Simulation summary

| formula | symmetry | theory | reflectivity for light of wavelength 450 nm [%] | reflectivity for light of wavelength 550 nm [%] | reflectivity for light of wavelength 633 nm [%] | reflectivity for light of wavelength 650 nm [%] |
|---|---|---|---|---|---|---|
| HfZrCO | R3m | r2SCAN | 48 | 63 | 70 | 71 |